Calculated properties

With G0W0@ωB97X-D3(BJ)//ωB97X-D3(BJ), we obtain for gaseous ZnEt(SiMe3) (name: ethyl(trimethylsilyl)zinc) (remark: not checked against measurements) an IE of occupied level 14, numbered from the top with degenerate levels merged of 21.8 eV, an IE of occupied level 15, numbered from the top with degenerate levels merged of 22.7 eV and an IE of occupied level 16, numbered from the top with degenerate levels merged of 23.5 eV. Calculations on gaseous InMe2(NEtMe) (name: (ethylmethylamido)dimethylindium) with G0W0@ωB97X-D3(BJ)//ωB97X-D3(BJ) (remark: not checked against measurements) yield an IE of occupied level 14, numbered from the top with degenerate levels merged of 21.6 eV, an IE of occupied level 15, numbered from the top with degenerate levels merged of 23.3 eV, an IE of occupied level 16, numbered from the top with degenerate levels merged of 23.7 eV, an IE of occupied level 17, numbered from the top with degenerate levels merged of 23.8 eV, an IE of occupied level 18, numbered from the top with degenerate levels merged of 23.8 eV and an IE of occupied level 19, numbered from the top with degenerate levels merged of 26.9 eV. With G0W0@ωB97X-D3(BJ)//ωB97X-D3(BJ), we obtain for gaseous ZnEt(iBu) (name: ethyl(isobutyl)zinc) (remark: not checked against measurements) an IE of occupied level 14, numbered from the top with degenerate levels merged of 16.4 eV, an IE of occupied level 15, numbered from the top with degenerate levels merged of 18.4 eV, an IE of occupied level 16, numbered from the top with degenerate levels merged of 19.7 eV, an IE of occupied level 17, numbered from the top with degenerate levels merged of 21.4 eV, an IE of occupied level 18, numbered from the top with degenerate levels merged of 22.3 eV and an IE of occupied level 19, numbered from the top with degenerate levels merged of 23.5 eV. With G0W0@ωB97X-D3(BJ)//ωB97X-D3(BJ), we obtain for gaseous ZnCl(dmp) (name: chloro(3-dimethylaminopropyl)zinc) (remark: not checked against measurements) an IE of occupied level 14, numbered from the top with degenerate levels merged of 16.3 eV, an IE of occupied level 15, numbered from the top with degenerate levels merged of 16.4 eV, an IE of occupied level 16, numbered from the top with degenerate levels merged of 17.1 eV, an IE of occupied level 17, numbered from the top with degenerate levels merged of 19.2 eV, an IE of occupied level 18, numbered from the top with degenerate levels merged of 20.6 eV and an IE of occupied level 19, numbered from the top with degenerate levels merged of 22.4 eV.